Computed values

When Ba2YPaO6 in #225 is calculated with DFT-r2SCAN, the minimum energy separation to the next conduction band for states near the CBM is 0.53 eV and the closest approach in energy of the top valence band to the next lower band around the VBM is 0.00 eV.
When RbBiF4 in #36 is calculated with DFT-r2SCAN, the minimum energy separation to the next conduction band for states near the CBM is 0.00 eV, the closest approach in energy of the top valence band to the next lower band around the VBM is 0.55 eV, the max(⟨m_e*⟩, ⟨m_h*⟩) is 1.61 m_e and the heavier-to-lighter carrier mean effective mass ratio is 1.73.